First-principles data

formula & space group & functional & result \\
\hline
Bi2ZnO4 & C2/m & r2SCAN+rVV10 & electron effective mass 0.52 m_e \\
NiAu$_{6}$Zn$_{2}$ & C2/m & DFT-r2SCAN & quadrupole coupling size (Zn) 1.29 MHz; highest NQR line (Zn) 0.360 MHz \\
CuAl2O4 & Cm & DFT-r2SCAN & nearest neighbours (Al–O) 1.80 Å; nearest neighbours (Cu–O) 1.89 Å \\
Ba$_{4}$FePu$_{3}$O$_{12}$ & P$\bar{1}$ & r2SCAN+U & magnetisation 0.29 T \\